First-principles data

| Compound | Space group | Method | Remark | Formation energy [eV per atom] |
|---|---|---|---|---|
| G-phase Ti6Ni7Al16 | - | optB88-vdW | doubtful: it includes the strain energy of another functional's geometry | -0.57 |
| TaMo3Ru10Co2 | I4/mmm | BEEF-vdW | doubtful: it includes the strain energy of another functional's geometry | -0.04 |
| Y2Ni2Ga | Immm | PET-OMat-S (machine-learned potential) | - | -0.57 |
| CaLaSe2 | I4_1/amd | PET-OMAD-S (machine-learned potential) | - | -1.93 |
| Co3Ag2Al | C2/m | DFT-r2SCAN | doubtful: it includes the strain energy of another functional's geometry | 0.16 |
| LaWB4 | Cmmm | DFT-PBEsol | - | -0.49 |
| AgCu3 | P4/nmm | DFT-PBEsol | - | 0.05 |
| Ti2VGe6 | C222 | DFT-HSE06 | doubtful: it includes the strain energy of another functional's geometry | -0.34 |